- BeZn₃Se₄ [P4̄3m], Mo-for-Zn substitution: r2SCAN, against HSE06's band edges donor ionisation energy (EC − ED) 0.93 eV, acceptor ionization energy 2.06 eV, distance of the deepest charge transition level from the closer band edge 0.93 eV
- Sr3P2 [R-3]: DFT-HSE06 heat of formation -1.15 eV per atom; vs experiment: Sr3P2 (phase not stated): formation enthalpy -160.03 kcal/mol, or -1.3879 eV/atom (298 K)